With RPBE ΔSCF on r²SCAN+rVV10 geometries, we obtain for a surface Rh atom (bonded to 9 Rh, and to 2 C of the adsorbate; 0.2 Å above the adsorbate-free surface's top heavy atom) beside reacted Cr(CO)6 (split into C4CrO4 (on Rh) and 2 × CO (on Rh)) on clean Rh(111) (coverage = 1.01/nm2) (remark: its lab check passed, but had no case like this; other products may be lower) a Rh 3d5/2 core-level binding energy relative to E_F (calibrated against one experimental peak) of 306.87 eV and a Rh 3d5/2 binding energy shift relative to the substrate peak of -0.35 eV.